DFT (r2SCAN) gives orthorhombic N2TiZn (Pmc2_1) (spin-paired calculation) a volume per atom of 11.9 Å3/atom. DFT (r2SCAN) gives monoclinic AlO5ScTi (C2/c) a volume per atom of 12.1 Å3/atom. DFT (r2SCAN) predicts that orthorhombic Ca2CoO4 (Fddd) has a volume per atom of 14.0 Å3/atom. DFT (r2SCAN) gives orthorhombic As4LaNaRu4 (Cmmm) a volume per atom of 18.6 Å3/atom.